clean Si(001)-(2×1) with a subsurface As atom under the reaction site, reaction AsH3(g) → AsH2* + H* (dissociative adsorption) at the two atoms of one dimer (bare Si and bare Si), 2.36 nm² cell by r2SCAN+rVV10 => d(As–Si) at the TS (bond formed) 2.40 Å, d(H–Si) at the TS (bond formed) 2.07 Å, transition-state interatomic distance of the As–H bond broken in the reaction 1.66 Å, lower bound on ν‡ (imaginary mode, absolute value) 858 cm^-1
H-covered Si(110), reaction AsH3(g) + H* → AsH2* + H2(g) (exchange with a surface group; the two bonds swap partners) at a surface Si atom, 1.25 nm² cell by r2SCAN+rVV10 => d(As–Si) at the TS (bond formed) 2.83 Å, R(H-H) in the transition-state geometry, new bond 0.94 Å, transition-state interatomic distance of the As–H bond broken in the reaction 1.82 Å, transition-state interatomic distance of the Si–H bond broken in the reaction 1.82 Å, lower bound on ν‡ (imaginary mode, absolute value) 899 cm^-1